Computed values

CGeSi$_2$ (Fmm2)
functional: r²SCAN
volume: 16 Å³/atom